DFT-r2SCAN predicts that an O vacancy near the SiO2/4H-SiC(1-100) interface (interface 2, depth 1.2 Å into a-SiO2, 2 silicon neighbors) (remark: one site in one model; one charge is only metastable; the same calculation in HSE06 missed its lab check) has a (+2/+1) charge transition level above the VBM of 4H-SiC of -0.29 eV, a (+2/0) charge transition level above the VBM of 4H-SiC of -0.26 eV and a (+1/0) charge transition level above the VBM of 4H-SiC of -0.23 eV.